Computed values

compound, symmetry, case, method, remark, result
SnC9Si2, P-4m2, -, vdW-DF-cx, doubtful: it includes the strain energy of another functional's geometry, energy of formation 0.7 eV per atom
orthorhombic Mo1 Si1 Zr1, #62, "+1.5% biaxial strain parallel to (001), zero out-of-plane strain", r²SCAN, -, mean distance to the nearest neighbour 2.626 Å; shortest distance from Zr to its first shell of neighbours 2.789 Å; longest distance from Zr to its first shell of neighbours 3.112 Å